First-principles data

According to optB88-vdW//rev-vdW-DF2, the reaction MoO2Br2* → MoOBr2* + O* on Mo(110) precovered with 8.0 O per nm² (1.12 nm² cell) (remark: the same calculation in rev-vdW-DF2 missed its lab check on clean surfaces' barriers; the barrier may be far too high, as the path may not begin at the reactant's lowest pose; the saddle has no imaginary mode on a rigid slab; the layer rearranges into a higher form than its reference, and a lower one may exist) has a reverse activation barrier from the separately adsorbed products of 0.46 eV, an apparent activation energy relative to the gas-phase reactant of -3.15 eV and a ΔE_TS relative to the clean surface (gas-phase reference for both) of 1.88 eV.